Crystal & Symmetry & System & Functional & Gap between the layers (at 0% tensile strain) [Å] & Gap between the layers (at 1% tensile strain) [Å] & Gap between the layers (at 1.75% tensile strain) [Å] & Gap between the layers (at 2.5% tensile strain) [Å] & Gap between the layers (at 3.8% tensile strain) [Å] \\
\hline
GaS & P63/mmc & β-GaS-type structure, in tension along [0001], other stresses relaxed & r²SCAN+rVV10 & 3.202 & 3.270 & 3.323 & 3.380 & 3.467 \\